When the (010) surface of Li3Al2GaO6 [C2/m] (8.5 Å film) is calculated with r2SCAN+D4, the surface energy is 2.36 J/m2. When a sheet of MoSTe [Cm] (2 layers) is calculated with PBE+D3(BJ), the electron affinity is 3.96 eV. We ran HSE06@PBE on a (100)-oriented Cs2PdI6 surface [I4/mmm, no. 139] (8.9 Å film) and found that its ionization energy is 6.49 eV. When a sheet of GeBiSbTe4 [R3m] (2 layers) is calculated with LAK, the computed band gap is 0.16 eV. Experiment gives bulk GeBiSbTe4 (trigonal, R-3m) a band gap of 0.2 eV.